Formula & Method & Remark & Result \\
\hline
glassy B18Fe71Zr11 & r2SCAN & a learned potential made the glass & harmonic heat capacity (500 K) 0.459 J/(g K); harmonic heat capacity (600 K) 0.466 J/(g K) \\
Ti0.88Mg0.12O1.88 glass & r2SCAN+rVV10 & a learned potential made the glass & harmonic heat capacity (500 K) 0.839 J/(g K); harmonic heat capacity (600 K) 0.871 J/(g K) \\
amorphous Si92B8 oxynitride with 59% N & r2SCAN+rVV10 & a learned potential made the glass & harmonic heat capacity (100 K) 0.189 J/(g K); harmonic heat capacity (150 K) 0.341 J/(g K); harmonic heat capacity (200 K) 0.480 J/(g K); harmonic heat capacity (250 K) 0.603 J/(g K); harmonic heat capacity (300 K) 0.707 J/(g K); harmonic heat capacity (400 K) 0.867 J/(g K) \\
amorphous B80C20 at 1.972 g/cm³ & r2SCAN+rVV10 & a learned potential made the glass & harmonic heat capacity (100 K) 0.190 J/(g K); harmonic heat capacity (150 K) 0.425 J/(g K); harmonic heat capacity (200 K) 0.683 J/(g K); harmonic heat capacity (250 K) 0.924 J/(g K); harmonic heat capacity (300 K) 1.13 J/(g K); harmonic heat capacity (400 K) 1.45 J/(g K) \\